Computed values

PBEsol on r²SCAN geometries predicts that glide on (110) with slip vector 1/2[1-10] in cubic CaF₂ [Fm-3m] (between atomic planes 1.92 Å apart) (remark: not checked against measurements) has an unstable stacking fault energy γ_usf with in-plane relaxation also allowed of 1283 mJ/m². rev-vdW-DF2 predicts that Mo(C6H6)2 adsorbed on Mo(110) precovered with 1.7 C6H6 per nm² (1.75 nm² cell) has a total net Bader charge summed over the adsorbate atoms of -0.83 e, an adsorbate-induced work function change of -0.15 eV and a highest harmonic vibrational frequency of the adsorbate of 3089 1/cm. r²SCAN+rVV10 gives La in place of Hf at the 180° domain wall on (110) in polar orthorhombic (Pca21) Hf0.5Zr0.5O2 (with the tetragonal pattern reversed and the polar layers in register, cations ordered in planes that alternate along c, charge -1, defect at (0.5, 0.5, 0) of the non-polar parent's cell, one defect per 74 Å² of wall, wall moving with oxygen crossing the cation plane) (remark: not checked against measurements; depends on the cell's width) an energy barrier for moving the defect-free domain wall over the same wall area of 0.245 eV. CCSD(T)//ωB97X-D3(BJ) predicts that the gas-phase dissociative ionization e⁻ + GaMe(OEt) → GaMe⁺ + OEt + 2 e⁻ (remark: not checked against measurements; a structure keeps a stray imaginary mode) has a thermodynamic energy threshold E_thr at 0 K of 10.23 eV. rev-vdW-DF2//r²SCAN+rVV10 gives the reaction RuCpEt(CO)2 → Ru(C5H5)Et(CO)* + CO (RuCpEt(CO)2 = dicarbonyl(cyclopentadienyl)(ethyl)ruthenium) at a full inhibitor layer of (dimethylamino)trimethylsilane (bound by SiMe3(NMe2) + H* → SiC3H9* + C2H7N; 2.8 per nm²), less one molecule per cell, on a-SiO₂ with a surface OH coverage of 4.1 per nm² (1.45 nm² cell) (remark: not checked against measurements; one patch of a glass that a learned potential made; the slab has a lower form) an E_TS − E(separated reactants) of 1.79 eV, an activation energy from the adsorbed state of 2.46 eV, a TS energy on the inhibited surface relative to that on the uninhibited surface, each at its best site of 0.38 eV, a ΔE_rxn (separated reactants → adsorbed products) of 1.60 eV and an overall energy change of reaction from isolated reactants to isolated products of 1.76 eV. r²SCAN+rVV10//rev-vdW-DF2 gives the decomposition of adsorbed SiHN(C(CH₃)(NCH₃))(CH₃) to adsorbed SiN(C(CH₃)(NCH₃))(CH₃) and adsorbed H over Cu(111) (remark: the same calculation in rev-vdW-DF2 missed its lab check) an activation energy (E_a) relative to the adsorbed reactant state of 0.39 eV. PBE0-D3(BJ)/SMD//B3LYP-D4 predicts that the rupture of the silicon–silicon bond in a Si(SiH₃)(OH)₂-SiH₃ cluster representing silicon by HF together with H₃O⁺ in aqueous medium (3 further explicit waters, etchant at 1 mol/L, its parts already together, associative path) (remark: this method missed its lab check) has a ΔG‡ at 25 °C (maximum rise in G from the reactants or any prior minimum) of 95.4 kJ/mol and a log10 of the reaction rate per bond in 1/s from the Eyring equation at 25 °C with the preassociated etchant complex at 1 M of -3.9. r2SCAN predicts that a Ga atom (bonded to 4 O; 3.45 Å from the defect) at interstitial H (charge -1; as a hydroxyl; nearest metals Ga at 2.7 Å, In at 2.7 Å, In at 2.8 Å, In at 2.9 Å and In at 3.1 Å) in amorphous indium gallium zinc oxide with an atomic ratio of In:Ga:Zn = 2:2:1 (remark: not checked against measurements; a learned potential made the glass; metals trap two of the electrons, and in HSE06 such forms are almost never as stable as charge +1; without the cell's charged background, about 0.2 eV higher per unit of positive charge; with the core hole its sign may differ) has an initial-state contribution to the Ga 1s binding energy shift from the average over Ga atoms in the defect-free film of -0.18 eV and an initial-state chemical shift of the Ga 1s XPS binding energy from the same atom's defect-free value of -0.04 eV. PBEsol gives interstitial O in a stack of orthorhombic Hf0.5Zr0.5O2 between TiN(111) electrodes (1.4 Å from the electrode's outer plane at interface 1, 6.3×10¹³ per cm²) (remark: one site in one model; the oxide holds a little charge at the Fermi level; only its sign was checked against measurements) a change in n-type Schottky barrier height, ΔSBH_n (positive with rising EWF) of -0.02 eV. r²SCAN+rVV10 predicts that S on Se's site in free-standing monolayer SnSe (puckered) (remark: not checked against measurements) has a formation energy when neutral (from α-S and solid Se) of -0.09 eV. rev-vdW-DF2 predicts that NO* on Si-terminated C54-TiSi₂(111) (remark: this method missed its lab check on binding energies) has an adsorption free energy in the harmonic approximation at 200 °C and 10 Pa of -1.39 eV, an adsorption free energy in the harmonic approximation at 300 °C and 10 Pa of -1.13 eV and an adsorption free energy in the harmonic approximation at 400 °C and 10 Pa of -0.87 eV. HSE06 gives a complex of a carbon atom occupying an oxygen lattice site and a fluorine atom occupying an oxygen lattice site in baddeleyite-type HfO₂ (charge +2, spin 1/2, on the O site with 3 Hf at a mean 2.08 Å and the O site with 3 Hf at a mean 2.08 Å, about C1 symmetry, nucleus: O with 3 Hf at 2.05 to 2.13 Å, 2.77 Å from the atom with the most spin) (remark: the sign means little, as η is near 1) an eQV_zz/h at the ¹⁷O nucleus of 0.75 MHz and an EFG asymmetry parameter η of 0.99. binary-encounter-Bethe (BEB) theory on Hartree-Fock orbitals with an ωB97M-V threshold predicts that gaseous YFCl2 (name: dichlorofluoroyttrium) (remark: not checked against measurements; Hartree-Fock's electronic state may differ from DFT's) has a peak value of the total electron ionisation cross-section Q_ion of 10.8 Å² and an electron energy at the peak of the ionisation cross section of 77 eV. harmonic transition-state theory on r²SCAN+rVV10//rev-vdW-DF2 predicts that the reaction TiH(NH2)F* → TiH(NH2)* + F* on N/Ti-terminated TiN(100) (remark: the same calculation in rev-vdW-DF2 missed its lab check on barriers) has a log10 of the forward rate constant in s⁻¹ at 200 °C of -4.1, a log10 of the forward rate constant in s⁻¹ at 300 °C of -1.2, a log10 of the forward rate constant in s⁻¹ at 400 °C of 0.8 and a log10(k_rev/s⁻¹) at 300 °C, per site at unit coverages of 7.0. B2GP-PLYP-D3(BJ)//ωB97X-D3(BJ) predicts that the unimolecular gas-phase decomposition of SnCl₂(AsH₃) to SnCl₂ + AsH₃ (remark: not checked against measurements) has a bond cleavage energy at 0 K of 0.42 eV. scalar-relativistic PBE0 gives a neutral Zn atom interacting with a neutral As atom in vacuum (lowest electronic state found, head-on collision, by centre-of-mass energy) (remark: not checked against measurements) a closest-approach distance at 1000 eV of 0.575 angstrom and a closest-approach distance at 3000 eV of 0.4002 angstrom.